Simulation summary

Q: What does PBE0-D3(BJ) on r2SCAN+rVV10 geometries give for the reaction Si-CH3 + H2S → Si-SH + CH4 of one molecule with one Si-CH3 bond in amorphous hydrogenated silicon carbide (a-SiC:H) containing 42 at.% hydrogen (Si₄₀C₄₄H₆₀ model) (bond length 1.87 Å, one bond selected for a low transition-state energy, attacked Si (CN: 1 H, 3 C), leaving C (CN: 3 H, 1 Si) at 107°, 112° and 114° to the Si–C bond) (remark: the glass is a bond-switching model)?
A: The calculated E_g (Γ point, unreacted cell without the molecule) is 4.32 eV, the calculated supercell band gap at Γ with the unreacted molecule nearby is 4.35 eV, the calculated transition-state band gap at Γ is 3.63 eV and the calculated zone-centre energy gap of the cell at the product geometry is 4.30 eV.